hydroxylated monoclinic HfO2(-111), with 2.3 terminal OH and 2.3 bridging OH per nm², C atom (bonded to 3 H and Si; one of 3 alike) of intact adsorbed SiHMe3, coverage 0.76 per nm² by r²SCAN on r²SCAN+rVV10 geometries => Bader charge of C (ground state) -0.75 e, Bader charge of C (with the core hole, counting its charge) -1.41 e, adsorbate's gain of Bader electrons with the core hole (which overstates the charge transfer) 0.08, range of the initial-state C 1s shifts over the like atoms (highest less lowest) 0.19 eV
α-quartz SiO$_{2}$(0001) with a geminal silanol density of 9.7 nm⁻², C atom (in C12H33HfN4; bonded to 3 H and C; C-C 1.51 Å) of reacted Hf(NEtMe)4 (turned into C12H33HfN4 (with H from the slab, on O)), coverage 0.70 per nm² by r²SCAN on r²SCAN+rVV10 geometries (remark: other products may be lower) => Bader charge of C (ground state) 0.00 e, Bader charge of C (with the core hole, counting its charge) -1.11 e, adsorbate's gain of Bader electrons with the core hole (which overstates the charge transfer) 0.06
bare Ru(0001) surface, C atom (in C5O5W; bonded to O and W; one of 3 alike) of reacted W(CO)6 (split into C5O5W (on Ru) and CO (on Ru)), coverage 0.99 per nm² by r²SCAN on r²SCAN+rVV10 geometries (remark: other products may be lower) => Bader charge of C (ground state) 0.84 e, Bader charge of C (with the core hole, counting its charge) 0.20 e, adsorbate's gain of Bader electrons with the core hole (which overstates the charge transfer) 0.93, range of the initial-state C 1s shifts over the like atoms (highest less lowest) 0.28 eV